{"compound": "perovskite-phase BaTiO3 with Na occupying 4 of the Ba sites and Ta occupying 4 of the Ti sites in 8 formula units", "system": "monoclinic Cc, single special quasirandom structure at zero stress, pseudocubic axes a ≤ b ≤ c", "method": "LDA", "remark": "the same calculation in r2SCAN+rVV10 missed its lab check; the cell is polar, so this may be a frozen ferroelectric's response", "a-axis soft-mode frequency [cm^-1]": 55, "soft-mode frequency along the b axis [cm^-1]": 54, "c-axis soft-mode frequency [cm^-1]": 54, "ratio of the soft-mode dielectric strength to the ionic permittivity along a": 0.38, "soft-mode dielectric strength normalised to the sum over all polar phonons (E ∥ b)": 0.13, "relative weight of the soft mode in the phonon part of the permittivity (E ∥ c)": 0.13}